Calculated properties

When N on O's site in ZnInGaO4 (R3m) (ordered model, (3 Ga + 1 Zn)-coordinated O site, charge -1, no free-carrier scattering, 1e20 defects/cm³, averaged over directions) is calculated with PBEsol (partly with r2SCAN force constants) + T-matrix and Boltzmann transport (remark: the same calculation in r2SCAN missed its lab check on dopants that give free carriers; the real, disordered material conducts heat much less well), the lattice thermal conductivity at 300 K (with only the defect's mass change) is 23.2 W/(m K).
When Si_W substitutional defect in amorphous WSi2 (mean over sites) is calculated with RPBE on r2SCAN geometries (remark: not checked against measurements; a learned potential made the glass; some hops differ from the host atom's; the glass settled further at some sites; sites were chosen for an easy hop of the host's atom), the binding energy to a neighbouring W vacancy (positive if they attract) is 0.63 eV and the activation energy of the vacancy hop relative to W's own (barrier difference less binding) is -1.63 eV.
We ran r2SCAN+rVV10//rev-vdW-DF2 on the reaction Me-amd* → CH3NC(CH2)NCH3* + H* on Si-terminated NiSi2(111) (Me-amd: N,N'-dimethylacetamidinate) (remark: the same calculation in rev-vdW-DF2 missed its lab check) and found that its activation barrier from the adsorbed reactant is 1.03 eV.
We ran r2SCAN meta-GGA on tetragonal SnO2 (P42/mnm) doped with 5.7×10²⁰ cm⁻³ W (2.08% of the Sn sites) (periodic array of neutral dopants, at the undoped r2SCAN lattice, no spin-orbit coupling) (remark: the same calculation in HSE06 missed its lab check) and found that its computed change in the band gap (undoped host with as many electrons in jellium) is -0.003 eV, its rise of the absorption edge (undoped host with as many electrons in jellium) is 1.026 eV, its optical effective mass (undoped host with as many electrons in jellium) is 0.344 m_e and its unscreened plasma energy (undoped host with as many electrons in jellium) is 1.52 eV.
We ran r2SCAN meta-GGA on a Ga atom (bonded to 4 O at 1.79 to 1.89 Å) in amorphous Ga-Zn oxide (Ga:Zn = 2:1) (defect-free, quenched sample 2) (remark: such values missed their lab check; a learned potential made the glass) and found that its quadrupole coupling C_Q of ⁷¹Ga is 16.3 MHz and its field-gradient asymmetry η is 0.37.
When O-deficient orthorhombic Pca2_1 Hf0.5Zr0.5O2 with uncompensated vacancies on 1.56% of the O sites (stress-free, one quasi-random Hf16Zr16O63 cell) is calculated with HSE06 hybrid DFT (remark: not checked against measurements), the Hill bulk modulus is 212 GPa and the Hill shear modulus is 113 GPa.
We ran optB88-vdW//r2SCAN+rVV10 on the reaction [C2H3O2]* + MoOF4 → F* + [C2H3O2]MoOF3* at a full inhibitor layer of acetic acid (bound by AcOH → C2H3O2* + ½ H2; 7.4 per nm²) on clean W(110) (1.48 nm² cell) (remark: not checked against measurements; a higher saddle may lie on the way; from a constrained structure, not a true saddle; the adsorbed precursor is ionized, so this holds only at about one per cell) and found that its activation barrier (from the adsorbed state) is 2.49 eV.
When the reaction SiBrCH3* → SiCH3* + Br* on Si-terminated Mo3Si(110) is calculated with harmonic transition-state theory on rev-vdW-DF2 (remark: this method missed its lab check on barriers), the log10 of the forward rate constant in s⁻¹ (200 °C) is 11.1, the log10 of the forward rate constant in s⁻¹ (300 °C) is 11.4, the log10 of the forward rate constant in s⁻¹ (400 °C) is 11.7 and the log10 of the backward rate constant in s⁻¹ (300 °C, per site at unit coverages) is 10.1.
When cleavage of hydrogen from surface-bound SiHI2, with SiI2 and H both staying adsorbed, on tetragonal MoSi2(112) terminated by silicon is calculated with rev-vdW-DF2 (remark: not checked against measurements; a pose with a barely broken bond is lower), the reaction energy (each species adsorbed separately) is -0.35 eV.
We ran PBEsol ΔSCF on r2SCAN+rVV10 geometries on a Cl atom (bonded to Al) of intact adsorbed AlMe2Cl on non-crystalline SiO2 carrying 4.1 Si-CH3 terminations per nm² of surface (coverage 0.69 per nm²) (remark: not checked against measurements; one small patch, and a learned potential made the glass) and found that its core-level Cl 2p3/2 binding-energy shift (relative to Cl bonded to Al in gaseous AlMe2Cl) is -2.10 eV.
We ran r2SCAN-D4//ωB97X-D3(BJ) on the reactant complex of the gas-phase protolysis Al(N(CH3)2)3 + HCOOH → Al(N(CH3)2)2(HCOO) + HN(CH3)2 (singlet) (remark: not checked against measurements) and found that its enthalpy at 298 K relative to the separated reactants is -31.0 kJ/mol.
We ran r2SCAN with semicore states on an O atom (bonded to 2 In and 2 Ga at 1.90 to 2.33 Å) in a-In–Ga–Zn–O with cation ratio In:Ga:Zn = 2:2:1 (defect-free, quenched sample 1) (remark: such values missed their lab check; a learned potential made the glass) and found that its quadrupole coupling C_Q of ¹⁷O is -1.84 MHz.